DFT results

trigonal TiNbB4 in P-3m1 was studied in r2SCAN, where its lattice constant a equals 3.065 Å and its lattice constant c equals 6.538 Å.
tetragonal MnSn2 in I4/mcm was studied in PBE, where its lattice constant a equals 6.620 Å and its lattice constant c equals 5.401 Å. Experimentally, it has a = 6.66 Å (tI12).